With r2SCAN, we obtain for NbV$_2$S in Cmcm a Re ε$_r$ at 633 nm wavelength of 0.05 and an imaginary part of the dielectric constant at a wavelength of 633 nm of 26.
Calculations on Mg$_4$PdIn$_3$ in P4/mmm with r2SCAN yield a Re ε$_r$ at 633 nm wavelength of -24 and an imaginary part of the dielectric constant at a wavelength of 633 nm of 16.
Calculations on Y8BSe3S4 in R-3m with r2SCAN yield a Re ε$_r$ at 633 nm wavelength of -2.4 and an imaginary part of the dielectric constant at a wavelength of 633 nm of 5.3.
Calculations on Zr$_2$Pt$_2$Bi in P4/mbm with r2SCAN yield a Re ε$_r$ at 633 nm wavelength of -1.4 and an imaginary part of the dielectric constant at a wavelength of 633 nm of 23.
Calculations on Sr$_3$PtAu$_2$ in Cmmm with r2SCAN yield a Re ε$_r$ at 633 nm wavelength of 1.7 and an imaginary part of the dielectric constant at a wavelength of 633 nm of 12.
With r2SCAN, we obtain for Ca$_3$Cu$_4$ in Cmcm a Re ε$_r$ at 633 nm wavelength of -11 and an imaginary part of the dielectric constant at a wavelength of 633 nm of 9.6.
Calculations on CuAuBi in P$\bar{3}$m1 with r2SCAN+rVV10 yield a Re ε$_r$ at 633 nm wavelength of -20 and an imaginary part of the dielectric constant at a wavelength of 633 nm of 22.
With r2SCAN, we obtain for Mg$_8$AuGa$_2$ in C2/m a Re ε$_r$ at 633 nm wavelength of -20 and an imaginary part of the dielectric constant at a wavelength of 633 nm of 33.